First-principles data

Crystal & Symmetry & Case & Functional & Remark & Result \\
\hline
MgRh2NiC & P4/mmm & biaxial ε_∥ = -0.8%, (110) plane & HSE06 & - & calculated band gap 0.00 eV \\
TaVIr2 & I-4m2 & in the TaCoIr2 lattice & WC & - & calculated band gap 0.00 eV \\
Cu2CdSnS2Se2 & C2 & - & PET-OMat-S (machine-learned potential) & - & elastic Debye temperature 238.8 K \\
BaScLiSSe2 & Cmcm & - & HSE06 & - & calculated smallest direct gap 2.394 eV \\
MgAgInSi & Cm & - & LDA & - & density of states within about 0.2 eV of the Fermi level 0.339 states/eV per atom; mean Fermi velocity 6.330 10⁵ m/s \\
Sc2SeS & R-3m & - & SOGGA & - & calculated band gap 0.00 eV \\
Lu4InGaN6 & P2/m & - & PET-OMat-S (machine-learned potential) & - & shear modulus (Hill average) 83.95 GPa; Young's modulus (Hill average) 216.7 GPa; Poisson's ratio (Hill average) 0.290; longitudinal speed of sound in a polycrystal 5.201 km/s; transverse speed of sound in a polycrystal 2.827 km/s; elastic Debye temperature 401.8 K \\
PbSn5Se6 & C2/m & +3.6% shear strain between [001] and [010] & SOGGA11 & without LO-TO splitting & top optical phonon 158 cm⁻¹ \\
MgZnSe2 & R-3m & - & PBEsol & - & lowest optical phonon at the zone centre (negative if imaginary) 56.94 cm⁻¹ \\
SbGa3Se4S2 & Cm & - & PBEsol & - & hole mass (harmonic mean over directions) 0.709 m_e; highest zone-centre vibration of the computed cell 330.5 cm⁻¹ \\
In3VNi2Se6 & P-62m & - & HSE06 & - & density of states within about 0.4 eV of the Fermi level 0.523 states/eV per atom; highest zone-centre vibration of the computed cell 319.4 cm⁻¹ \\
Au3Ag & Pmm2 & at 3 GPa & PET-OMat-S (machine-learned potential) & without LO-TO splitting & top optical phonon 153 cm⁻¹ \\
HfPdAgAl & F-43m & - & LDA & - & lowest optical phonon at the zone centre (negative if imaginary) 107.5 cm⁻¹ \\
CsClF & I4/mmm & - & HSE06 & - & volume 29.5 Å³ per atom \\
Sn2PtS6 & P-31m & - & rev-vdW-DF2 & - & highest zone-centre vibration of the computed cell 327.3 cm⁻¹ \\
Mg2Zn3S3Te2 & R3m & +2% uniaxial deformation along [1-100], cell otherwise fixed & r2SCAN & - & lowest optical phonon at the zone centre (negative if imaginary) 29.94 cm⁻¹ \\
Hf2Zr2N3 & I4/mmm & - & optPBE-vdW & - & density of states within about 0.2 eV of the Fermi level 0.478 states/eV per atom \\
BiAlPAs & R3m & - & AM05 & doubtful: it includes the strain energy of another functional's geometry & energy of formation -0.01 eV per atom \\
CsRbLi4Br6 & C2/m & - & r2SCAN & without LO-TO splitting & top optical phonon 332 cm⁻¹ \\
TaAl2 & Cmmm & - & PBEsol & without LO-TO splitting & top optical phonon 363 cm⁻¹ \\
GaAl2Bi3 & Imm2 & - & PET-OMat-S (machine-learned potential) & - & volume 33.7 Å³ per atom \\
Zr6GaGe & P-6m2 & - & PET-OMat-S (machine-learned potential) & doubtful: the cell is unstable against strain in DFT & bulk modulus 104 GPa \\
Ta4W & R-3m & - & r2SCAN+rVV10 & - & density of states within about 0.2 eV of the Fermi level 0.984 states/eV per atom \\
Ca4TaNbAs6 & C2 & - & optB88-vdW & - & volume 28.5 Å³ per atom \\
CuAlF6 & R-3 & - & SOGGA11 & - & volume 12.9 Å³ per atom \\
Sb2S3 & P21/c & - & PET-OMat-S+D3(BJ) (machine-learned potential) & doubtful: it relaxed to a cell whose proportions differ from the given one's by over 8%; without LO-TO splitting & top optical phonon 331 cm⁻¹ \\
Li4ZnN2 & R-3m & - & SevenNet-0 (machine-learned potential) & - & lowest optical phonon at the zone centre (negative if imaginary) 188.6 cm⁻¹ \\
Mg2YAs2 & P-3m1 & - & PBEsol & - & density 4.367 g/cm³; mean distance to the nearest neighbour 2.682 Å; lattice constant a 4.296 Å; lattice constant c 6.835 Å; mean distance from the Y site to its 6 nearest neighbours 2.983 Å \\
AlIn3AsSb3 & Pmm2 & - & LDA & - & energy of formation -0.13 eV per atom \\
Lu2S3 & Fddd & - & r2SCAN & - & static permittivity 14.6 \\
GeSi3C6 & Cm & pressurized to 10 GPa & r2SCAN & - & volume 9.4 Å³ per atom \\
LaAg2Al2 & I4/mmm & pressurized to 1.5 GPa & PBEsol & - & lowest optical phonon at the zone centre (negative if imaginary) 61.15 cm⁻¹ \\